Relaxed structures from a DFT study of interstitial H near the interface of Al2O3 on In0.5Ga0.5As(110)

They can include metastable forms and reference structures, such as a clean host or a free molecule. Learned potentials proposed many of the starting structures, and made any amorphous part.

A periodic cell (Al120As108Ga60H9In48O180, charge -1), relaxed in HSE06:
525
Lattice="11.849 12.4576 0 -11.849 12.4576 0 0.4713 -0.3127 30.4117" pbc="T T T"
As 1.735 4.277 0.144
As 1.721 16.619 0.144
As -4.521 8.329 0.217
As 1.69 8.294 0.167
As 7.409 8.309 0.153
As 1.734 12.52 0.241
As 1.633 20.671 0.2
Ga 9.427 14.774 0.369
As -4.133 16.536 0.397
As 7.719 16.699 0.447
Ga 3.192 6.305 0.492
Ga 3.149 18.671 0.518
Ga -3.024 6.469 0.633
Ga 8.986 10.141 0.605
As 7.976 12.436 0.641
Ga -2.809 14.35 0.642
Ga -8.578 14.953 0.634
Ga -2.99 18.884 0.607
Ga -2.902 10.033 0.745
Ga 2.835 10.354 0.732
As -4.108 12.276 0.837
As -9.8 12.556 0.766
Ga 2.911 14.626 0.827
Ga -9.051 10.185 0.909
H 8.86 12.624 1.856
H -3.273 12.296 2.105
In 0.282 16.617 2.335
In 0.321 4.176 2.374
In 0.306 8.244 2.401
In 6.122 8.287 2.442
In 0.231 12.409 2.409
In 0.259 20.7 2.44
As -1.386 6.232 2.496
In -5.748 8.217 2.526
As 4.505 10.358 2.539
In 6.089 12.421 2.491
In 6.127 16.672 2.521
As -1.411 18.652 2.505
As -1.35 2.166 2.628
As 4.519 6.231 2.599
As -1.342 10.291 2.611
As -1.326 14.524 2.576
As 4.577 14.553 2.606
In -5.661 16.679 2.575
As 4.451 18.663 2.629
As -1.335 22.775 2.558
As -7.388 10.268 2.688
In -5.96 12.418 2.722
In -11.687 12.501 2.655
As -7.29 14.63 2.676
As 1.755 4.194 4.599
Ga -2.743 6.211 4.605
As -4.15 8.271 4.604
As 1.792 8.276 4.574
As 7.701 8.305 4.559
Ga -2.793 10.347 4.642
Ga 3.141 10.364 4.619
Ga 9.076 10.38 4.6
As 1.764 12.436 4.565
As 7.688 12.457 4.6
Ga -2.789 14.501 4.625
Ga 3.136 14.523 4.644
Ga 9.077 14.545 4.648
As 1.737 16.589 4.56
As 7.703 16.615 4.62
Ga -2.758 18.698 4.618
As 1.73 20.706 4.626
Ga 3.192 6.221 4.664
Ga -8.774 10.327 4.738
As -10.08 12.448 4.715
As -4.199 12.43 4.679
Ga -8.764 14.57 4.709
As -4.106 16.608 4.651
Ga 3.13 18.65 4.68
In 0.173 8.285 6.638
As -1.442 2.069 6.742
In 0.158 4.138 6.68
As -1.425 6.216 6.704
As 4.523 6.217 6.732
In -5.751 8.262 6.69
In 6.12 8.292 6.66
As -7.347 10.346 6.742
As -1.426 10.364 6.697
As 4.516 10.367 6.675
In 0.178 12.435 6.654
In 6.111 12.449 6.695
As -1.433 14.497 6.699
As 4.494 14.517 6.724
In -5.745 16.594 6.713
In 0.157 16.578 6.652
In 6.102 16.591 6.697
As -1.431 18.661 6.71
As 4.49 18.655 6.735
In 0.136 20.749 6.691
As -1.443 22.834 6.696
In 0.145 -0.003 6.763
In -5.773 12.442 6.776
As -7.359 14.528 6.755
As 1.741 8.286 8.737
Ga 3.124 10.355 8.728
As 1.733 4.136 8.78
Ga -2.797 6.2 8.786
Ga 3.11 6.209 8.766
As -4.165 8.275 8.775
As 7.687 8.282 8.764
Ga -8.743 10.348 8.783
Ga -2.803 10.357 8.764
Ga 9.037 10.371 8.765
As -10.103 12.434 8.823
As -4.173 12.434 8.834
As 1.747 12.43 8.753
As 7.667 12.447 8.804
Ga -8.748 14.521 8.829
Ga -2.799 14.502 8.784
Ga 3.107 14.514 8.794
Ga 9.044 14.516 8.809
As -4.166 16.576 8.798
As 1.724 16.581 8.762
As 7.672 16.586 8.797
Ga -2.802 18.658 8.79
Ga 3.094 18.659 8.773
As 1.726 20.739 8.769
As 4.486 6.194 10.813
In -5.775 8.256 10.847
In 0.151 8.285 10.829
In 6.077 8.264 10.836
As -7.346 10.347 10.805
As -1.462 10.356 10.834
As 4.504 10.353 10.773
In 0.154 12.428 10.841
As 4.473 18.65 10.818
As -1.472 22.82 10.842
In 0.142 -0.024 10.894
As -1.458 2.054 10.891
In 0.154 4.116 10.882
As -1.441 6.197 10.874
In -5.793 12.447 10.904
In 6.06 12.452 10.883
As -7.391 14.509 10.912
As -1.451 14.504 10.865
As 4.454 14.51 10.889
In -5.779 16.572 10.869
In 0.152 16.571 10.867
In 6.065 16.575 10.87
As -1.446 18.651 10.878
In 0.136 20.745 10.855
Ga 3.175 10.346 12.845
Ga -2.921 10.365 12.846
As 1.774 4.112 12.949
Ga -2.839 6.188 12.939
Ga 3.123 6.195 12.866
As 1.77 8.282 12.883
Ga -8.682 10.341 12.868
Ga 8.925 10.372 12.857
As 1.757 12.39 12.918
Ga -2.857 14.501 12.927
Ga 8.99 14.504 12.948
As 1.766 16.57 12.941
Ga -2.842 18.648 12.945
Ga 3.115 18.653 12.871
As 1.758 20.739 12.905
As -4.23 8.244 12.954
As 7.619 8.249 12.95
As -10.092 12.388 12.956
As -4.251 12.46 13.004
As 7.59 12.464 13.003
Ga -8.729 14.474 13.025
Ga 3.118 14.477 13
As -4.231 16.584 12.979
As 7.613 16.586 12.984
As -1.389 2.062 14.945
In 0.108 8.332 14.912
As -1.573 10.296 14.861
As -7.259 10.408 14.872
As 4.587 10.409 14.865
In -0.001 12.355 14.863
In 11.854 12.354 14.903
As -1.401 14.517 14.931
In 0.104 20.803 14.943
As -1.585 22.763 14.882
In 0.194 4.114 15.029
As -1.41 6.187 14.979
As 4.378 6.184 14.982
In -5.84 8.231 15.047
In 6.007 8.232 15.04
In 0.174 16.574 15.013
As 4.373 18.641 14.988
As -1.42 18.656 14.995
As 4.455 14.471 15.141
In -5.864 16.558 15.063
In 5.99 16.564 15.075
As -7.398 14.467 15.162
In -5.608 12.466 15.3
In 6.241 12.468 15.305
Ga 2.605 6.445 16.708
Ga -8.807 10.323 16.743
Ga 3.023 10.291 16.725
Ga 2.592 18.91 16.706
Ga -2.921 10.277 16.936
As -10.228 12.366 16.939
As 1.622 12.355 16.896
As -3.988 16.349 16.926
As 7.891 16.352 16.93
Ga -2.837 6.074 16.99
Ga 8.924 10.285 16.965
Ga 2.791 14.477 17.005
Ga -2.865 18.524 16.998
As 1.37 8.481 17.126
Ga -9.048 14.487 17.05
As 1.389 20.962 17.147
As -4.287 8.106 17.182
As 7.544 8.11 17.192
Ga -2.377 14.29 17.201
Ga 9.514 14.303 17.226
As 1.471 4.249 17.322
As 1.455 16.699 17.305
As -4.054 12.444 17.439
As 7.805 12.471 17.452
H 3.961 10.385 17.999
H -7.832 10.454 17.992
H -4.788 16.457 18.201
H 7.118 16.469 18.224
O -1.562 9.953 18.331
O 3.565 19.07 18.341
O -1.55 22.419 18.348
O -1.094 2.753 18.425
O 3.568 6.632 18.35
O -1.172 15.215 18.421
O -1.902 5.517 18.828
O -1.923 17.97 18.835
O -8.482 13.91 18.918
O 3.369 13.89 18.881
Al -0.571 4.366 19.038
Al -0.591 16.813 18.995
O -1.405 12.878 19.066
O 10.435 12.884 19.116
O 4.995 16.495 19.13
Al -0.896 11.299 19.247
O -6.871 16.522 19.177
Al 10.959 11.304 19.281
Al -9.772 12.584 19.317
Al 2.064 12.571 19.268
Al 3.792 5.284 19.438
Al 3.812 17.721 19.41
O -6.69 8.993 19.549
Al 3.826 7.853 19.592
O 5.13 9.029 19.638
Al 3.845 20.286 19.585
Al -4.837 8.434 19.652
Al 7 8.436 19.663
O 0.782 11.142 19.713
O -3.123 7.633 19.844
Al -2.158 9.091 19.777
O 8.027 9.847 19.766
O -3.837 9.86 19.808
Al -2.145 21.519 19.774
O 0.776 23.61 19.764
O -3.143 20.079 19.87
Al -0.707 1.777 19.972
Al -0.757 14.234 19.951
Al -7.854 15.128 20.028
Al 4.027 15.11 19.964
O 6.257 11.532 20.125
O -5.614 11.573 20.116
O 2.761 4.081 20.232
Al -2.863 6.005 20.233
O -8.668 11.255 20.246
O 2.789 16.511 20.203
Al -2.885 18.448 20.247
O 1.089 1.352 20.287
Al -7.009 10.583 20.298
O 3.182 11.265 20.284
O 1.056 13.778 20.254
O 0.715 5.706 20.45
O 2.26 8.368 20.361
Al 4.837 10.605 20.42
O -5.985 14.716 20.422
O 5.938 14.72 20.407
Al 6.236 16.442 20.406
O 0.761 18.194 20.424
O 2.289 20.823 20.354
O -4.511 5.356 20.54
O 4.489 6.52 20.546
Al -5.647 16.433 20.467
O 4.537 18.942 20.515
Al 1.862 10.104 20.566
O -4.525 17.795 20.567
Al 1.873 22.557 20.588
O -0.939 3.576 20.692
O -0.624 8.5 20.723
O -0.853 16.045 20.671
O -0.628 20.938 20.721
O -1.794 10.718 20.808
O 10.047 10.7 20.835
Al 6.322 13.104 20.794
Al 0.763 7.386 20.921
Al -3.803 11.195 20.886
Al 8.099 11.161 20.857
Al -5.609 13.114 20.886
Al 0.786 19.859 20.933
O 8.041 12.945 21.164
O -3.867 12.973 21.17
O -5.152 7.937 21.432
O 6.668 7.932 21.441
Al 1.665 17.063 21.446
Al 1.651 4.603 21.503
Al 5.883 6.311 21.641
O 3.556 14.549 21.634
Al 5.937 18.762 21.617
O 10.66 13.642 21.73
O -1.303 13.663 21.698
Al 1.865 14.202 21.748
O -8.335 14.63 21.73
Al 1.826 1.77 21.835
O -2.027 5.917 21.839
O -2.006 18.364 21.834
O 5.425 16.923 21.908
O -6.464 16.981 21.939
Al -0.714 9.931 22.018
O -6.922 10.074 22.048
Al -0.701 22.358 22.037
O -6.794 12.789 22.098
O 5.26 12.844 22.126
Al -1.632 4.182 22.211
O 1.138 9.956 22.172
O 4.966 10.184 22.197
Al -1.571 16.642 22.18
O 1.129 22.327 22.171
Al 9.011 13.845 22.271
Al -2.98 13.885 22.323
O 1.1 3.201 22.517
O 7.744 10.455 22.493
O -4.177 10.576 22.535
O 1.179 15.629 22.467
Al 6.435 9.226 22.619
Al -5.405 9.271 22.589
O 8.742 15.589 22.59
O -3.011 15.654 22.626
O 2.599 5.418 22.746
O 0.547 7.1 22.728
O 2.607 17.874 22.694
O 0.55 19.528 22.736
O 1.393 12.917 22.898
Al -1.25 7.158 22.974
Al -0.4 12.863 22.966
O -10.492 12.958 22.968
Al -7.026 14.398 23.033
Al 4.807 14.41 22.977
Al -1.237 19.59 22.981
Al -7.257 11.468 23.144
Al 11.442 12.857 23.107
O 5.156 6.577 23.218
O -1.492 8.883 23.22
O 5.171 18.997 23.172
O -1.501 21.306 23.233
O -0.864 11.256 23.316
Al 4.759 11.616 23.328
O -5.271 14.537 23.329
Al 4.292 17.445 23.32
Al 4.293 4.99 23.391
O 11.037 11.206 23.37
O -0.749 4.36 23.697
Al 1.89 9.659 23.748
O -0.642 16.82 23.651
O -8.862 11.087 23.845
O 8.943 12.878 23.751
O 2.881 20.622 23.844
Al 1.952 22.125 23.759
Al 1.932 6.613 23.921
O 2.848 8.194 23.865
O -2.979 12.942 23.857
O 6.473 14.442 23.862
Al 1.943 19.049 23.898
Al 7.973 11.379 24.033
Al -4.28 15.777 24.022
O 4.257 15.829 24.026
O 3.1 10.945 24.148
O -7.546 15.836 24.133
Al 7.636 15.772 24.09
O -5.77 8.671 24.191
O 6.118 8.695 24.247
O -5.888 11.485 24.235
Al -4.121 11.525 24.23
O 4.05 13.206 24.164
Al 0.546 15.444 24.214
Al 0.469 2.935 24.302
O 6.269 11.719 24.271
O -7.726 13.262 24.347
O -0.593 14.026 24.283
O -0.708 1.534 24.419
Al 4.47 7.625 24.442
Al 4.503 20.049 24.399
Al -9.495 12.776 24.507
Al 2.306 12.905 24.453
O -1.774 6.683 24.569
Al -1.242 10.073 24.618
O 6.928 17.2 24.625
O -1.768 19.069 24.575
O -4.979 17.154 24.71
Al -1.138 22.467 24.66
O 2.004 2.096 24.925
O 3.544 6.013 24.924
O 0.609 9.697 24.93
O 2.041 14.608 24.918
O 3.559 18.413 24.886
O 0.598 21.949 24.879
O -3.101 10.285 25.009
O 8.928 10.293 25.057
Al -2.137 13.884 25.12
Al -0.635 5.327 25.215
Al 6.167 13.236 25.237
Al -0.648 17.706 25.212
Al 9.512 13.736 25.299
O 0.862 6.421 25.375
O -3.128 15.319 25.353
O 8.802 15.367 25.363
O 0.891 18.719 25.365
Al 3.695 15.089 25.52
Al -6.415 12.62 25.553
Al -8.256 15.088 25.57
O 0.256 3.868 25.797
O 0.19 16.189 25.804
Al -5.311 8.397 25.873
Al 6.486 8.4 25.962
Al 3.229 10.985 26.023
O -4.62 12.559 25.976
O 7.791 12.907 25.973
O -4.334 6.936 26.059
Al -2.594 7.009 26.107
O -9.968 12.2 26.101
O 1.966 12.218 26.05
O -4.39 19.359 26.124
Al -2.64 19.364 26.088
O -6.977 7.925 26.156
O 4.761 8.108 26.17
O 4.854 11.228 26.315
O 5.085 14.204 26.313
Al -5.106 17.668 26.346
Al 6.842 17.698 26.274
O -1.164 10.321 26.406
O -7.251 11.302 26.471
O 2.564 21.826 26.55
Al 3.698 5.557 26.641
O -7.068 14.075 26.575
Al 3.775 17.9 26.583
O -0.966 22.757 26.56
O 2.942 3.928 26.701
O -1.63 5.693 26.72
O 2.966 16.294 26.68
O -1.724 17.977 26.696
Al 0.77 22.017 26.683
Al 0.577 9.929 26.78
Al -2.96 10.048 26.796
Al 8.893 9.994 26.84
O -1.899 13.757 26.828
O 2.437 9.657 26.855
O -4.839 9.698 26.963
O 7.098 9.7 26.966
O 10.008 13.891 26.99
O 5.349 17.699 27.05
O 5.274 5.388 27.136
Al 1.122 6.821 27.121
Al -8.914 11.058 27.135
Al 1.17 19.025 27.12
Al 1.261 3.702 27.225
Al -3.086 15.345 27.167
Al 8.96 15.479 27.189
Al 1.293 15.974 27.166
O -2.396 20.729 27.171
O -2.474 8.342 27.255
O 2.836 6.926 27.438
O 2.875 19.188 27.442
Al 3.691 20.788 27.403
O -4.341 16.573 27.543
O 7.713 16.746 27.494
O 0.263 20.453 27.517
O 0.224 8.263 27.578
Al 3.674 8.527 27.557
Al -6.222 10.541 27.715
Al 5.71 10.65 27.707
Al -4.199 12.606 27.688
Al -10.515 12.787 27.804
Al 7.984 12.76 27.763
O 0.851 14.351 27.807
O 0.918 2.115 27.876
O 0.705 5.288 27.944
Al 1.721 12.718 27.865
O 0.663 17.515 27.924
O 1.122 23.259 27.947
O -2.931 11.404 27.98
O 0.43 11.421 27.973
O 9.089 11.37 27.952
O 3.391 12.988 28.122
Al 4.986 13.606 28.056
O -1.488 3.569 28.226
O 6.289 12.263 28.237
Al -7.164 13.386 28.234
Al -0.865 14.219 28.175
O -4.077 14.255 28.219
Al -1.036 5.23 28.312
Al 10.959 11.052 28.269
O -8.743 12.565 28.274
O 7.944 14.432 28.274
O -1.632 15.824 28.267
Al -1.087 17.497 28.273
O -7.441 9.545 28.43
O -5.788 12.125 28.421
Al -0.829 1.848 28.471
O 4.692 9.515 28.548
Al -1.222 20.52 28.547
Al -1.265 8.232 28.594
Al -1.234 11.433 28.721
O 11.583 12.62 28.651
Al -5.122 15.557 28.924
Al 6.888 15.766 28.859
O 5.379 14.961 29.048
O -1.405 6.605 29.334
O -6.675 14.705 29.319
O -1.407 18.891 29.281
O -1.219 22.09 29.341
O -1.345 9.789 29.458
O -1.247 13.105 29.451
H 4.779 5.977 29.792
H 4.717 18.416 29.799
H -10.385 12.136 30.119
